Task: estimate the SG4 result for Nb on the W site (site 1 of 3) in monoclinic MoW3Ta3 (space group No. 8) (1 in 12).
Answer: density of states within about 0.4 eV of the Fermi level 0.693 states/eV per atom